DFT results

With ωB97X-D3(BJ), we obtain for the ligand-exchange pathway from PtF6 + In(CH3)3 to Pt(CH3)F5 + In(CH3)2F in the gas phase a distance between the Pt and F atoms of the reacting bond in the first reactant of 1.82 angstrom, a Mayer bond order (MBO) of the reactive Pt–F bond in the first reactant of 0.93, a Hirshfeld charge q_Pt in reactant 1 of 1.05 e, an In–C bond length (reacting bond, second reactant) of 2.15 angstrom, a Mayer's bond order for the reacting indium-carbon bond in the second-listed reactant of 1.03 and a Hirshfeld (stockholder) charge of indium in the second reactant of 0.60 e. Calculations on the gas-phase protolysis Pt(MeCp)(CH3)F2 + HF → Pt(MeCp)F3 + CH4 with ωB97X-D3(BJ) yield a length of the newly formed Pt–F bond in the first product of 1.95 angstrom, a Pt-F Mayer BO (bond formed, product 1) of 0.68, a q_Pt (Hirshfeld, product 1) of 0.67 e, a newly formed H–C bond distance in product 2 of 1.10 angstrom and a Mayer bond order of the second product's new hydrogen–carbon bond of 1.00.